* Mn-Co-Ni compound Mn₃CoNi₄ (P4/mmm, No. 123), +3% isotropic strain within the (001) plane: DFT-r2SCAN density of electronic states g(E) within roughly 0.2 eV on either side of the Fermi level 0.492 states/eV per atom, spin polarization near EF -44.44 %, maximum atom-resolved spin moment 3.625 μB
* Cu3Au-type PdCu₃, +1.5% uniaxial deformation along [110], cell otherwise fixed: DFT-PBEsol (remark: doubtful: the k-mesh, or the interpolation on it, may be too coarse) density of electronic states g(E) within roughly 0.2 eV on either side of the Fermi level 0.382 states/eV per atom, mean carrier speed at the Fermi energy 6.853 10⁵ m/s
* PtNi2CuGa4 (P4mm): DFT (LDA) density of electronic states g(E) within roughly 0.2 eV on either side of the Fermi level 0.365 states/eV per atom
* TiZrCN (R3m, No. 160): v2-sregTM density of electronic states g(E) within roughly 0.2 eV on either side of the Fermi level 0.305 states/eV per atom, mean carrier speed at the Fermi energy 6.539 10⁵ m/s
* Pd-Ni-Bi compound Pd₆NiBi (P4/mmm, No. 123): DFT-PBEsol density of electronic states g(E) within roughly 0.2 eV on either side of the Fermi level 1.423 states/eV per atom, spin polarization near EF -42.52 %, G_Hill 41.53 GPa, aggregate Young's modulus Y (VRH) 115.3 GPa, elastic stiffness c11 210.7 GPa, elastic stiffness c12 154.7 GPa
* tungsten mononitride (Pnma, No. 62): DFT-PBEsol density of electronic states g(E) within roughly 0.2 eV on either side of the Fermi level 0.399 states/eV per atom, G_Hill 237.4 GPa, aggregate Young's modulus Y (VRH) 594.5 GPa, Poisson's ratio (Voigt–Reuss–Hill average) 0.252, longitudinal sound speed in the polycrystalline material 6.586 km/s, isotropic aggregate VS 3.792 km/s; vs expt.: WN (phase not stated): Young's modulus = 390 GPa (single crystal)
* zirconium gallium nitride Zr₃GaN (Cmcm, No. 63): OFR2 density of electronic states g(E) within roughly 0.2 eV on either side of the Fermi level 0.574 states/eV per atom
* WTa₂S₄Se₂ (P-6m2, No. 187), -4.5% isotropic strain within the (0001) plane: r2SCAN+D3(BJ) density of electronic states g(E) within roughly 0.2 eV on either side of the Fermi level 0.504 states/eV per atom, energy relative to the unstrained structure 72.50 meV per atom, ⟨σ∥⟩ (tension positive) -13.73 GPa